DFT results

PET-OMAD-S (machine-learned potential) predicts that Au3Ge [Pm-3m] has a min. optical phonon freq. at Γ (imag. as negative) of 29.76 cm⁻¹.

LDA+SOC predicts that KRbNaInF6 [F-43m] (remark: doubtful: the cell and its end members may not have kept one structure) has a ΔE_mix vs. Fm-3m Rb2NaInF6 and Fm-3m K2NaInF6 of 0.760 meV per atom.

r²SCAN predicts that trigonal CaMg2P2O8 [P-3] has a cell parameter a of 5.152 Å, a c-axis lattice parameter of 7.575 Å, a density ρ of 2.657 g cm⁻³ and an average nearest-neighbor distance ⟨d_NN⟩ of 1.654 Å.

LDA predicts that trigonal Rh3Ag2Sb [P-3m1] (+1.2% biaxial strain parallel to (0001)) has an electronic density of states near the Fermi level (within about 0.2 eV) of 0.940 states/eV per atom.

HSE06 gives orthorhombic Hf2MoIn [Cmmm] an electronic density of states near the Fermi level (within about 0.4 eV) of 0.392 states/eV per atom.

PBEsol gives MnCdSe2 [R-3m] a C33 of 32.56 GPa, a C44 of -3.72 GPa and a maximum local spin moment of 2.558 μ_B.

r²SCAN gives tetragonal barium indate [P4/mmm] an effective mass of electrons of 0.21 m_0.

PBEsol gives monoclinic La4Ga2Si3Ge3 [C2] a formation enthalpy of -0.75 eV atom⁻¹.